formula  space group  case  functional  remark  result  experiment
Al1 Ga1 N2  R3m  (10-10)-plane biaxial strain: +1%  DFT (PBEsol)  -  ΔE vs. the undeformed cell 2.670 meV per atom; mean in-plane stress (negative in compression) 3.871 GPa  -
InAl2As2P  Pm  -  rSCAN  doubtful: it includes the strain energy of another functional's geometry  ΔH_f -0.6 eV atom⁻¹  -
BeCd3Se2Te2  Pmm2  -  SevenNet-l3i5 (machine-learned potential)  without LO-TO splitting  ω_max(Γ) 416 1/cm  -
W2IrNi  Pmmm  -  DFT (r2SCAN)  -  ρ 18.24 g cm⁻³; nearest-neighbor distance averaged over all atoms 2.638 angstrom; a-axis lattice constant 2.725 angstrom; b lattice parameter 3.875 angstrom; lattice parameter c 5.335 angstrom; ⟨d⟩ from the Ni site to its 12 NNs 2.701 angstrom  -
Ca5As7P  Cm  -  DFT (r2SCAN)  doubtful  ε(0) 17  -
Ag1 Au3 Mg2 Y2  I4mm  -  PET-OMAD-S (machine-learned potential)  -  bulk modulus 77 GPa  -
C3 Si5  R3m  -1% uniaxial deformation along [0001]  non-SCC DFTB (tight binding)  doubtful: it relaxed to a cell whose proportions differ from the given one's by over 8%; without LO-TO splitting  ω_max(Γ) 1051 1/cm  -
Au1 Pd2 Sn1  P3m1  -  PET-OMat-S (machine-learned potential)  -  wavenumber of the lowest-lying optical phonon at the Brillouin zone centre (negative if imaginary) 44.95 1/cm  -
O6 Si2 Ti1  P-31m  -  HISS  -  calculated smallest direct gap 5.044 eV  -
As1 K1 Na2  Pmmn  -  HSE03  -  bulk modulus 16 GPa  -
B2 N1 P1  Pmc2₁  -  TASK  -  calculated bandgap 1.3 eV  -
Ba2 Cd1 Cu1  R3m  using the Ba₂AgCu cell parameters  DFT (r2SCAN)  -  near-Fermi-level density of states (DOS, window half-width ≈ 0.2 eV) 0.871 states/eV per atom; mean magnitude of the group velocity on the Fermi surface 3.825 10⁵ m/s  -
MgBe2SeS2  Cc  -  DFT (r2SCAN)  -  wavenumber of the lowest-lying optical phonon at the Brillouin zone centre (negative if imaginary) 95.17 1/cm  -
Ge1 Pt2 Si1 Zr2  R3m  -  WC  doubtful: it includes the strain energy of another functional's geometry  ΔH_f -1.0 eV atom⁻¹  -
Al1 In1 Mg6  P4/mmm  -  mBEEF  -  calculated bandgap 0.0 eV  -
Bi1 O6 Pb1 Pt1  P312  -  SG4  -  atomic volume 14 A^3/atom  -
MoV2B6  P6/mmm  -  PET-OMAD-S (machine-learned potential)  -  VRH shear modulus G 186.6 GPa; Young's modulus (Voigt–Reuss–Hill average) 452.3 GPa; second-order elastic constant C11 571.2 GPa; second-order elastic constant C12 95.75 GPa; second-order elastic constant C13 180.8 GPa; second-order elastic constant C33 334.0 GPa  -
Ag1 Au1 Ba1 F6  C2  -  hybrid DFT (HSE06)  doubtful: this method may have relaxed the cell to another structure than the given one; without LO-TO splitting  ω_max(Γ) 628 1/cm  -
Au1 Pt1 Ru1 V1  Pmmm  -  OFR2  doubtful  near-Fermi-level density of states (DOS, window half-width ≈ 0.2 eV) 0.874 states/eV per atom; mean magnitude of the group velocity on the Fermi surface 3.072 10⁵ m/s; near-E_F spin polarization 43.91 %; max. atomic spin moment m_s 1.084 Bohr magnetons  -
La1 P2 Zn2  I4/mmm  using the LaCu₂P₂ cell parameters  HSEsol  -  near-Fermi-level density of states (DOS, window half-width ≈ 0.2 eV) 0.267 states/eV per atom  -
TaB  Cmcm  -0.8% biaxial strain in the (001) plane  DFT (PBEsol)  without LO-TO splitting  ω_max(Γ) 603 1/cm  -
Ag2 As3 Cu1 Sr3  R32  under an applied pressure of 6 GPa  hybrid DFT (HSE06)  -  atomic volume 22 A^3/atom  -
Br1 Cl4 Cs2 O1 Ta1  I4mm  -  DFT (r2SCAN)  -  ρ 3.981 g cm⁻³; nearest-neighbor distance averaged over all atoms 2.577 angstrom; a-axis lattice constant 7.241 angstrom; lattice parameter c 10.89 angstrom; mean Cl NN distance 2.409 angstrom; mean Br NN distance 2.848 angstrom  -
Ta3Sn  Pm-3n  -1.2% biaxial strain in the (001) plane  DFT (r2SCAN)  -  calculated bandgap 0.0 eV  unstrained Ta3Sn (A15, Pm-3n): band gap 0 eV (a metal, no gap)